{"compound": "amorphous As50.5Se49.5", "method": "a learned potential", "density [g/cm³]": 4.298, "number density [atoms/nm³]": 33.65, "mean coordination": 2.514}
{"compound": "amorphous silicon lanthanum yttrium oxide (Si0.58La0.28Y0.14O1.79)", "method": "r²SCAN", "remark": "a learned potential made the glass", "formation energy [eV/atom]": -3.288}
{"compound": "a-Si35O55.3N9.8", "method": "HSE", "remark": "a learned potential made the glass", "calculated gap with tail states [eV]": 5.16}
{"compound": "a-Si0.871C0.054N0.075:H (7 at.% H, mass density 2.258 g cm⁻³)", "method": "r²SCAN", "remark": "a learned potential made the glass", "static dielectric constant": 15.5}
{"compound": "amorphous Sb35As20Se45", "method": "r2SCAN with HSE06's shift", "remark": "a learned potential made the glass", "refractive index at 1550 nm": 3.496}
{"compound": "a-Al15Hf14.2La10.3O48.3N12.1", "method": "r2SCAN+rVV10", "remark": "a learned potential made the glass", "density [g/cm³]": 6.557, "Young's modulus [GPa]": 117, "mean coordination of the cations": 5.55, "mean bond length [Å]": 2.157, "formation energy [eV/atom]": -3.11}
{"compound": "amorphous Ge29Ga14Te57", "method": "r2SCAN with HSE06's shift", "remark": "a learned potential made the glass; this method failed a lab check: Tauc gap, between like materials", "calculated Tauc gap [eV]": 0.557}
{"compound": "amorphous Si95K5 oxide", "method": "r2SCAN with HSE06's shift", "remark": "a learned potential made the glass", "calculated Tauc gap [eV]": 7.82, "refractive index at 633 nm": 1.452}
{"compound": "a-Si0.646C0.11N0.244:H (18 at.% H, mass density 1.993 g cm⁻³)", "method": "r2SCAN+rVV10", "remark": "a learned potential made the glass", "Young's modulus [GPa]": 83.6, "mean bond length [Å]": 2.039, "formation energy [eV/atom]": -0.167, "pressure [GPa]": -2.2}
{"compound": "amorphous zinc hafnium oxide (Zn0.72Hf0.28O1.28)", "method": "r2SCAN+rVV10", "remark": "a learned potential made the glass", "density [g/cm³]": 6.999, "Young's modulus [GPa]": 107, "mean coordination of the cations": 4.82, "mean bond length [Å]": 2.034, "formation energy [eV/atom]": -2.32}
{"compound": "a-Si28.3Ba15.2O26N30.5", "method": "r2SCAN+rVV10", "remark": "a learned potential made the glass", "density [g/cm³]": 4.038, "Young's modulus [GPa]": 83.8, "mean coordination of the cations": 5.18, "mean bond length [Å]": 2.291, "formation energy [eV/atom]": -2.06}
{"compound": "a-ITZO (Sn:Zn:In = 58:35:7)", "method": "r2SCAN+rVV10", "remark": "a learned potential made the glass", "density [g/cm³]": 6.381, "Young's modulus [GPa]": 113, "mean coordination of the cations": 5.38, "mean bond length [Å]": 2.058, "formation energy [eV/atom]": -1.71}
{"compound": "amorphous hafnium aluminum titanium oxide (Hf0.44Al0.28Ti0.28O1.86)", "method": "r2SCAN+rVV10", "remark": "a learned potential made the glass", "density [g/cm³]": 6.558, "Young's modulus [GPa]": 144, "mean coordination of the cations": 5.78, "mean bond length [Å]": 1.999, "formation energy [eV/atom]": -3.48}
{"compound": "amorphous boron aluminum germanium silicon oxide (B0.55Al0.24Ge0.12Si0.09O1.605)", "method": "r²SCAN", "remark": "a learned potential made the glass", "static dielectric constant": 4.65}
{"compound": "a-Zr-Nb-O (cation ratio Zr:Nb = 80:20)", "method": "r2SCAN with HSE06's shift", "remark": "a learned potential made the glass", "calculated Tauc gap [eV]": 4.41, "refractive index at 633 nm": 2.210}
{"compound": "amorphous Sn66Mg25Si9 oxide", "method": "r2SCAN with HSE06's shift", "remark": "a learned potential made the glass", "calculated Tauc gap [eV]": 2.85, "refractive index at 633 nm": 1.940}
{"compound": "a-Ta-Ti-O (cation ratio Ta:Ti = 78:22)", "method": "r2SCAN+rVV10", "remark": "a learned potential made the glass", "density [g/cm³]": 6.853, "Young's modulus [GPa]": 100, "mean coordination of the cations": 5.61, "mean bond length [Å]": 1.952, "formation energy [eV/atom]": -3.08}
{"compound": "amorphous hafnium barium titanium oxide (Hf0.51Ba0.28Ti0.21O1.72)", "method": "r2SCAN with HSE06's shift", "remark": "a learned potential made the glass", "calculated Tauc gap [eV]": 4.54, "refractive index at 633 nm": 2.000}
{"compound": "amorphous titanium lanthanum tungsten oxide (Ti0.42La0.39W0.19O1.995)", "method": "r2SCAN with HSE06's shift", "remark": "a learned potential made the glass", "calculated Tauc gap [eV]": 4.19, "refractive index at 633 nm": 2.172}
{"compound": "amorphous B70Si16Al14 oxide", "method": "r2SCAN+rVV10", "remark": "a learned potential made the glass", "density [g/cm³]": 2.024, "Young's modulus [GPa]": 35.4, "mean coordination of the cations": 3.34, "mean bond length [Å]": 1.482, "formation energy [eV/atom]": -2.67}
{"compound": "amorphous Ge30Se55Te15", "method": "r2SCAN with HSE06's shift", "remark": "a learned potential made the glass", "refractive index at 1550 nm": 2.763}
{"compound": "a-Se-Ge-Sb-In (27 at.% Ge, 23 at.% Sb and 11 at.% In, balance Se)", "method": "r2SCAN+rVV10", "remark": "a learned potential made the glass", "density [g/cm³]": 5.343, "Young's modulus [GPa]": 31.8, "mean coordination": 3.18, "mean bond length [Å]": 2.631, "formation energy [eV/atom]": -0.146}
{"compound": "amorphous Zn66Sn23Ga11 oxide", "method": "r²SCAN", "remark": "a learned potential made the glass", "static dielectric constant": 14.1}
{"compound": "amorphous hafnium yttrium oxide (Hf0.66Y0.34O1.83)", "method": "r2SCAN+rVV10", "remark": "a learned potential made the glass", "density [g/cm³]": 8.036, "Young's modulus [GPa]": 127, "mean coordination of the cations": 6.34, "mean bond length [Å]": 2.175, "formation energy [eV/atom]": -3.78}
{"compound": "a-HZO (Zr:Hf = 95:5)", "method": "r2SCAN+rVV10", "remark": "a learned potential made the glass", "density [g/cm³]": 5.750, "Young's modulus [GPa]": 143, "mean coordination of the cations": 6.60, "mean bond length [Å]": 2.133, "formation energy [eV/atom]": -3.66}
{"compound": "amorphous Fe-B-W alloy (16 at.% B and 10 at.% W, balance Fe)", "method": "r²SCAN", "remark": "a learned potential made the glass", "density [g/cm³]": 9.047, "mean coordination": 12.4, "mean bond length [Å]": 2.534, "formation energy [eV/atom]": 0.125}
{"compound": "amorphous In51Zn29Sn20 oxide", "method": "r²SCAN", "remark": "a learned potential made the glass", "static dielectric constant": 14.6}
{"compound": "amorphous Fe-Al-B-Y alloy (16 at.% Al, 13 at.% B and 6 at.% Y, balance Fe)", "method": "r²SCAN", "remark": "a learned potential made the glass", "density [g/cm³]": 6.283, "mean coordination": 12.0, "mean bond length [Å]": 2.592, "formation energy [eV/atom]": -0.0410}
{"compound": "a-(Hf0.54Si0.24Ti0.11Zr0.11)O2", "method": "r2SCAN with HSE06's shift", "remark": "a learned potential made the glass", "calculated Tauc gap [eV]": 4.45, "refractive index at 633 nm": 1.995}
{"compound": "a-Se-As-Ge (26 at.% As and 16 at.% Ge, balance Se)", "method": "r2SCAN with HSE06's shift", "remark": "a learned potential made the glass; this method failed a lab check: Tauc gap, between like materials", "calculated Tauc gap [eV]": 1.65}
{"compound": "amorphous silicon strontium zinc oxide (Si0.52Sr0.39Zn0.09O1.52)", "method": "r2SCAN with HSE06's shift", "remark": "a learned potential made the glass", "calculated Tauc gap [eV]": 5.56, "refractive index at 633 nm": 1.645}
{"compound": "a-Si25.1Y9B3.4O50N12.5", "method": "r²SCAN", "remark": "a learned potential made the glass", "static dielectric constant": 8.10}